Simulation summary

Within HSE06 on r2SCAN+rVV10 geometries, wz-AlN:B,Gd with 12.5% B and 12.5% Gd as percentages of all cation sites (zero external stress, single Al<sub>36</sub>B<sub>6</sub>Gd<sub>6</sub>N<sub>48</sub> SQS cell, lowest-lying free (unconstrained) switching path found, 48-f.u. cell) (remark: not checked against measurements) is found to have a switching barrier of 38.0 meV per formula unit.
wz-AlN:Ga,La with 16.7% Ga and 16.7% La as percentages of all cation sites (zero external stress, single Al<sub>32</sub>Ga<sub>8</sub>La<sub>8</sub>N<sub>48</sub> SQS cell, concerted ferroelectric switching via layered hexagonal geometry) was studied in r2SCAN+rVV10 (remark: not checked against measurements), where its switching barrier equals 344.1 meV per formula unit, its energy of the reversed state relative to the start, with the dopants left in place equals 6.3 meV per formula unit and its spontaneous polarization (half the charge switched along c) equals 121.7 μC/cm².
wz-GaN:Be,Si with 25% Be and 25% Si as percentages of all cation sites (zero external stress, single Ga<sub>24</sub>Be<sub>12</sub>Si<sub>12</sub>N<sub>48</sub> SQS cell, lowest-lying free (unconstrained) switching path found, 48-f.u. cell) was studied in DFT-PBEsol (remark: not checked against measurements), where its switching barrier equals 92.3 meV per formula unit.
Within DFT (LDA), w-ZnO with 4.17% Ce and 4.17% compensating vacancies on the cation sublattice (zero external stress, single Zn<sub>44</sub>Ce<sub>2</sub>O<sub>48</sub> SQS cell, concerted ferroelectric switching via layered hexagonal geometry) (remark: not checked against measurements; includes an atom's hop to another site) is found to have a switching barrier of 130.4 meV per formula unit, an energy of the reversed state relative to the start, with the dopants left in place of 11.1 meV per formula unit and a spontaneous polarization (half the charge switched along c) of 91.4 μC/cm².
Within DFT-PBEsol, wz-AlN:Mg,W with 12.5% Mg and 4.17% W as percentages of all cation sites (zero external stress, single Al<sub>40</sub>Mg<sub>6</sub>W<sub>2</sub>N<sub>48</sub> SQS cell, lowest-lying free (unconstrained) switching path found, 48-f.u. cell) (remark: not checked against measurements) is found to have a switching barrier of 72.0 meV per formula unit.
wz-Al<sub>0.75</sub>Sc<sub>0.25</sub>N:Zn,Zr with 8.33% Zn and 8.33% Zr as percentages of all cation sites (zero external stress, single Al<sub>28</sub>Sc<sub>12</sub>Zr<sub>4</sub>Zn<sub>4</sub>N<sub>48</sub> SQS cell, concerted ferroelectric switching via layered hexagonal geometry) was studied in HSE06 on r2SCAN+rVV10 geometries (remark: not checked against measurements), where its switching barrier equals 77.3 meV per formula unit.
Within DFT-r2SCAN, polar orthorhombic (Pca21) Hf0.5Zr0.5O2 with Zn on 3.12% of the cation sites and compensating vacancies on 1.56% of the O sites ((001) film at -2% biaxial strain, one quasi-random Zr16Hf15ZnO63 cell, lowest unconstrained path found for polarization reversal in 32 formula units) (remark: not checked against measurements; the path passes a structure below both polar states) is found to have a switching barrier of 29.2 meV per formula unit.
polar orthorhombic (Pca21) HfO2 with La on 3.12% of the cation sites and H on 1.56% of the anion sites (stress-free, one quasi-random Hf31LaO63H cell, uniform polarization reversal with the polar and spacer layers swapping roles) was studied in r2SCAN+rVV10 (remark: not checked against measurements; another path to the same state is lower), where its switching barrier equals 91.5 meV per formula unit.
Within DFT-r2SCAN, wz-AlN:Mg,Ti with 8.33% Mg and 8.33% Ti as percentages of all cation sites ((0001) layer under equibiaxial strain of +3%, one Al<sub>40</sub>Mg<sub>4</sub>Ti<sub>4</sub>N<sub>48</sub> special quasi-random cell, domain-wall-free polarity inversion through the h-BN-like layered structure) (remark: not checked against measurements) is found to have a switching barrier of 131.1 meV per formula unit, an energy of the reversed state relative to the start, with the dopants left in place of 5.2 meV per formula unit and a spontaneous polarization (half the charge switched along c) of 113.2 μC/cm².
wz-GaN:Ca,Zr with 8.33% Ca and 8.33% Zr as percentages of all cation sites ((0001) layer, 0% biaxial strain, one quasi-random Ga<sub>40</sub>Ca<sub>4</sub>Zr<sub>4</sub>N<sub>48</sub> structure, lowest polarization-inversion path found with no constraint on the path, 48 formula units) was studied in r2SCAN+rVV10 (remark: not checked against measurements), where its switching barrier equals 93.8 meV per formula unit.
Within r2SCAN+rVV10, wz-AlN:Ca,Si with 16.7% Ca and 16.7% Si as percentages of all cation sites ((0001) layer under equibiaxial strain of -1%, one Al<sub>32</sub>Ca<sub>8</sub>Si<sub>8</sub>N<sub>48</sub> special quasi-random cell, domain-wall-free polarity inversion through the h-BN-like layered structure) (remark: not checked against measurements) is found to have a switching barrier of 536.9 meV per formula unit, an energy of the reversed state relative to the start, with the dopants left in place of -9.6 meV per formula unit and a spontaneous polarization (half the charge switched along c) of 132.1 μC/cm².
Within DFT (LDA), wurtzite AlN with substitutional Mg on 6.25% of cations, charge-compensated by N vacancies on 2.08% of the N sublattice (zero external stress, single Al<sub>45</sub>Mg<sub>3</sub>N<sub>47</sub> SQS cell, concerted ferroelectric switching via layered hexagonal geometry) (remark: not checked against measurements) is found to have a switching barrier of 141.0 meV per formula unit and an energy of the reversed state relative to the start, with the dopants left in place of 2.6 meV per formula unit.